First-principles data

an unsupported (111) nanosheet comprising 6 cationic layers of m-HfO<sub>2</sub> (P21/c) (bare surfaces, 1 Ti at Hf sites per 49 Å² cell, dopants in the cation layer just below the surface) was studied in r2SCAN on r2SCAN+rVV10 geometries (remark: not checked against measurements), where its ΔE<sub>sol</sub> (host + rutile TiO<sub>2</sub> → doped host + monoclinic HfO<sub>2</sub>) equals 0.163 eV per Ti and its doping-induced change in the vacuum level difference (dopant-side surface minus opposite surface) equals 0.13 eV.